{"formula": "barium iron tantalum oxide Ba4FeTaO8", "sg": "Cmmm", "xc": "r2SCAN+U", "largest atomic moment [μB]": 4.00, "magnetisation [T]": 0.00, "lead of parallel spins over the best other order [meV per magnetic atom]": -13}
{"formula": "potassium copper oxide K8Cu3O8", "sg": "C2/m", "xc": "r2SCAN meta-GGA", "largest atomic moment [μB]": 0.54, "magnetisation [T]": 0.00, "lead of parallel spins over the best other order [meV per magnetic atom]": -1}
{"formula": "NbMoO2F4", "sg": "C2/m", "xc": "r2SCAN+U", "largest atomic moment [μB]": 1.64, "magnetisation [T]": 0.00, "lead of parallel spins over the best other order [meV per magnetic atom]": -24}
{"formula": "cesium copper manganese sulfide CsCuMnS2", "sg": "I-4m2", "xc": "DFT (PBE)", "largest atomic moment [μB]": 3.72, "magnetisation [T]": 0.00, "lead of parallel spins over the best other order [meV per magnetic atom]": -239}
{"formula": "W2CoIr4Ga intermetallic", "sg": "P4/mmm", "xc": "r2SCAN meta-GGA", "largest atomic moment [μB]": 2.17, "magnetisation [T]": 0.00, "size of the spin polarisation at Fermi level [%]": 0.0, "lead of parallel spins over the best other order [meV per magnetic atom]": -14}
{"formula": "lithium osmium niobium oxide Li2OsNbO6", "sg": "R3", "xc": "r2SCAN meta-GGA", "largest atomic moment [μB]": 1.24, "magnetisation [T]": 0.00, "lead of parallel spins over the best other order [meV per magnetic atom]": -91.7}
{"formula": "vanadium oxide VO", "sg": "P63/mmc", "xc": "r2SCAN+U", "largest atomic moment [μB]": 2.19, "magnetisation [T]": 0.00, "lead of parallel spins over the best other order [meV per magnetic atom]": -367}
{"formula": "strontium chromium chloride SrCrCl4", "sg": "I4/mcm", "xc": "r2SCAN+U+rVV10", "largest atomic moment [μB]": 3.43, "magnetisation [T]": 0.00, "lead of parallel spins over the best other order [meV per magnetic atom]": -7}
{"formula": "magnesium manganese molybdenum oxide Mg2MnMoO6", "sg": "R3", "xc": "r2SCAN meta-GGA", "largest atomic moment [μB]": 3.95, "magnetisation [T]": 0.00, "lead of parallel spins over the best other order [meV per magnetic atom]": -4.3}
{"formula": "magnesium nickel oxide MgNi2O3", "sg": "I4/mmm", "xc": "r2SCAN meta-GGA", "largest atomic moment [μB]": 1.58, "magnetisation [T]": 0.00, "lead of parallel spins over the best other order [meV per magnetic atom]": -149}
{"formula": "La2NiGeO6", "sg": "R-3", "xc": "r2SCAN+U", "largest atomic moment [μB]": 1.69, "magnetisation [T]": 0.00, "lead of parallel spins over the best other order [meV per magnetic atom]": -9.4}
{"formula": "lithium cobalt ruthenium oxide Li13Co6RuO20", "sg": "P2", "xc": "r2SCAN+U", "largest atomic moment [μB]": 1.12, "magnetisation [T]": 0.11, "size of the spin polarisation at Fermi level [%]": 39, "lead of parallel spins over the best other order [meV per magnetic atom]": -196}
{"formula": "tantalum nickel phosphide Ta2Ni3P", "sg": "P63/mmc", "xc": "r2SCAN meta-GGA", "largest atomic moment [μB]": 0.56, "magnetisation [T]": 0.41, "size of the spin polarisation at Fermi level [%]": 17, "lead of parallel spins over the best other order [meV per magnetic atom]": 25}
{"formula": "lithium lanthanum germanide Li6LaGe2", "sg": "P-3m1", "xc": "r2SCAN+rVV10", "remark": "the magnetic order is undecided", "largest atomic moment [μB]": 0.03, "magnetisation [T]": 0.03, "size of the spin polarisation at Fermi level [%]": 40, "lead of parallel spins over the best other order [meV per magnetic atom]": 1}
{"formula": "iron hafnium bromide Fe2HfBr10", "sg": "P2/c", "xc": "r2SCAN+rVV10", "remark": "the magnetic order is undecided", "largest atomic moment [μB]": 3.92, "magnetisation [T]": 0.00, "lead of parallel spins over the best other order [meV per magnetic atom]": -7}
{"formula": "lanthanum yttrium manganese oxide La2YMnO6", "sg": "P21/c", "xc": "r2SCAN+rVV10", "remark": "the magnetic order is undecided", "largest atomic moment [μB]": 3.26, "magnetisation [T]": 0.34, "lead of parallel spins over the best other order [meV per magnetic atom]": 0.1}